Simulation summary

compound, symmetry, functional, result
tetragonal BaAl₂Te₄, "I422, No. 97", HSE, calculated direct band gap 2.47 eV
cubic Fr₂NaAcCl₆, "Fm3̄m, No. 225", HSE, calculated direct band gap 6.13 eV; density 4.17 g/cm³; energy above the lowest-energy combination of other phases -15 meV atom⁻¹
Cu2CdSnTe4, I-4, HSE, calculated direct band gap 0.55 eV
Sr2LaTaO6, R-3, HSE, calculated direct band gap 5.48 eV; density 6.46 g/cm³; energy above the lowest-energy combination of other phases 27 meV atom⁻¹
MgAl2Se4, R3m, HSEsol, calculated direct band gap 1.17 eV; density 4.04 g/cm³; energy above the lowest-energy combination of other phases 147 meV atom⁻¹
rhombohedral KAu₃S₂, "R3̄m, No. 166", HSEsol, calculated direct band gap 3.71 eV; calculated SOC-corrected band gap 3.62 eV; density 6.48 g/cm³
monoclinic CoMn₇O₁₂, "C2/c, No. 15", r2SCAN+U, calculated direct band gap 0.50 eV
triclinic Hf₆O₉N₂, "P1, No. 1", GGA-PBE, calculated direct band gap 3.33 eV
rhombohedral CsAgF₆, "R3̄, No. 148", HSE, calculated direct band gap 3.78 eV
tetragonal CsKAu₂Cl₆, "I4̄m2, No. 119", HSEsol, calculated direct band gap 1.42 eV; density 4.43 g/cm³
rhombohedral LaMg₃As₃, "R3m, No. 160", HSE, calculated direct band gap 1.85 eV
TaMoO4, P-421m, r2SCAN+U, calculated direct band gap 2.33 eV
monoclinic K₂Ru(NO)(NO₂)₂Cl₃, "P2₁/m, No. 11", r2SCANh, calculated direct band gap 3.38 eV; density 2.55 g/cm³; energy above the lowest-energy combination of other phases 51 meV atom⁻¹
rhombohedral Rb₂LiLuF₆, "R3̄m, No. 166", HSE, calculated direct band gap 8.37 eV; density 4.66 g/cm³; energy above the lowest-energy combination of other phases 27 meV atom⁻¹
trigonal Ir₃Se₂Br₅, "P3, No. 143", HSE, calculated direct band gap 1.96 eV
monoclinic AgAuBr₄, "C2/c, No. 15", HSE, calculated direct band gap 1.53 eV